First-principles data

| compound | theory | remark | result |
|---|---|---|---|
| SrGa2Te4(010) [Cccm] covered by Hf2S(10-10) [P63/mmc] | r²SCAN+rVV10 | this method failed a lab check: work of separation | ideal work of separation 1.05 J/m² |
| PrAlO3(10-14) [R-3c] on GaN(110) [F-43m] | r²SCAN+rVV10 with HSE06 band edges | 4f levels left out | valence band step from GaN to PrAlO3 -1.91 eV; conduction band step from GaN to PrAlO3 0.53 eV |
| AlGaAs2(100) [P-4m2] [zincblende (110)] covered by MgMoO4(110) [C2/m] | r²SCAN+rVV10 | - | ideal work of separation 0.62 J/m²; shortest nearest-neighbor distance across the interface 1.81 Å; interfacial dipole -1.64 eV |
| SrCN2(01-12) [R-3m] on SrTiO3(110) [Pm-3m] | r²SCAN+rVV10 with HSE06 band edges | - | valence band step from SrTiO3 to SrCN2 0.49 eV; conduction band step from SrTiO3 to SrCN2 1.56 eV |